Computed values

| crystal | space group | system | functional | remark | result |
|---|---|---|---|---|---|
| HfCo6Zn5 | Cmmm, orthorhombic | (010) slab, 18.2 Å thick film | BEEF-vdW | doubtful: it includes the strain energy of another functional's geometry | γ_surf 1.76 J m⁻² |
| scandium orthoaluminate perovskite | - | Te_Al defect, sublattice concentration 1/8 | GGA-PBEsol | - | substitution energy 10.38 eV |
| ordered Ga0.75Al0.25P0.75Sb0.25 | R3m, rhombohedral | (11-20) slab, 6.0 Å thick film | HSE | - | IP 5.51 eV |
| ScZr2P | Cmcm, orthorhombic | - | r²SCAN | - | computed band-gap energy 0.00 eV |
| ordered In0.25Al0.75P0.25As0.75 | R3m, rhombohedral | (11-20) slab, 4.1 Å thick film | GGA-PBEsol | - | computed smallest direct gap 2.014 eV |
| Mg2Pd4Sn3 | C2/m, monoclinic | (110) slab, 7.8 Å thick film | SCAN+rVV10 | doubtful: it includes the strain energy of another functional's geometry | γ_surf 1.13 J m⁻² |
| IrBiS | Pca2_1, orthorhombic | - | HSE | - | computed band-gap energy 1.27 eV |
| HfCoAl | P31m, trigonal | Ru_Co defect (9-fold site), sublattice concentration 1/9 | r²SCAN | - | density of states within about 0.4 eV of the Fermi energy 0.661 states/eV per atom |
| tin sesquiselenide | Pnma, orthorhombic | (001) slab, 21.4 Å thick film | HSE | - | computed band-gap energy 0.94 eV |
| MgHgZn2SeS3 | Cm | - | SevenNet-l3i5 (machine-learned potential) | - | arithmetic mean of the Voigt and Reuss shear moduli 19.18 GPa; E_Hill 51.61 GPa; maximum phonon frequency at Γ (simulation cell) 327.9 cm⁻¹; MgHgZn2Se4–MgHgZn2S4 mixing energy (Cm endmembers as reference) -7.851 meV per atom; Poisson's ratio (Voigt–Reuss–Hill average) 0.345; isotropic aggregate VP 4.156 km/s |
| SrCo2Ga3 | Cmcm | Fe substituting for Co, 1 in 8 | r²SCAN | doubtful: the cells may be in different spin or electronic states, so their differences needn't come from the stated change | density of states within about 0.4 eV of the Fermi energy 0.481 states/eV per atom; M_tot per cell 12.05 μ_B |
| MnSn | P6/mmm | - | r²SCAN | - | average volume per atom 19.0 Å^3/atom |